DFT results

At the rVV10 level, As2SSe2 (R-3m) (remark: without LO-TO splitting) shows a maximum zone-center phonon frequency (no LO-TO splitting) of 247 cm^-1.
At the r²SCAN level, Rb2ZrF4Cl2 (C2/m) (keeping the Rb2TiF4Cl2 lattice) (remark: without LO-TO splitting) shows a maximum zone-center phonon frequency (no LO-TO splitting) of 564 cm^-1.
At the HSE level, InGaS2Se (Cm) (ε_biax = +0.75% in the (001) plane) (remark: without LO-TO splitting) shows a maximum zone-center phonon frequency (no LO-TO splitting) of 329 cm^-1.
According to rVV10, 1T-VSe2 (P-3m1) (-2% uniaxial strain along [0001]) (remark: without LO-TO splitting) has a maximum zone-center phonon frequency (no LO-TO splitting) of 305 cm^-1.
According to GGA-PBEsol, ScRuNiAl (F-43m) (remark: without LO-TO splitting) has a maximum zone-center phonon frequency (no LO-TO splitting) of 309 cm^-1.
According to HSE, Ag3Tl2BiO6 (C2/m) (remark: without LO-TO splitting) has a maximum zone-center phonon frequency (no LO-TO splitting) of 552 cm^-1.
According to GGA-PBEsol, Ti2TaSi2 (P4/mbm) (remark: without LO-TO splitting) has a maximum zone-center phonon frequency (no LO-TO splitting) of 478 cm^-1.
At the HISS level, CuPt (P4/mmm) (remark: without LO-TO splitting) shows a maximum zone-center phonon frequency (no LO-TO splitting) of 229 cm^-1.
At the HSE level, TaSi (Pnma) (under uniaxial strain of +0.5% in the [001] direction) (remark: without LO-TO splitting) shows a maximum zone-center phonon frequency (no LO-TO splitting) of 449 cm^-1.
According to GGA-PBEsol, Zr7In (Fm-3m) (remark: without LO-TO splitting) has a maximum zone-center phonon frequency (no LO-TO splitting) of 166 cm^-1.
At the GGA-PBEsol level, PbC2Si5 (Cm) (remark: without LO-TO splitting) shows a maximum zone-center phonon frequency (no LO-TO splitting) of 820 cm^-1.
At the GGA-PBEsol level, La6BiO12 (R-3) (remark: without LO-TO splitting) shows a maximum zone-center phonon frequency (no LO-TO splitting) of 545 cm^-1.
At the MACE-MPA-0 (machine-learned potential) level, V3Fe (Pm-3n) (remark: without LO-TO splitting) shows a maximum zone-center phonon frequency (no LO-TO splitting) of 228 cm^-1.
At the r²SCAN level, BaRuPb2O6 (R-3) (remark: without LO-TO splitting) shows a maximum zone-center phonon frequency (no LO-TO splitting) of 654 cm^-1.
At the GGA-PBEsol level, RhGeO4 (Cmmm) (+1% uniaxial strain along [010]) (remark: without LO-TO splitting) shows a maximum zone-center phonon frequency (no LO-TO splitting) of 774 cm^-1.
At the GGA-PBEsol level, In2ZnSiN4 (Pm) (remark: without LO-TO splitting) shows a maximum zone-center phonon frequency (no LO-TO splitting) of 800 cm^-1.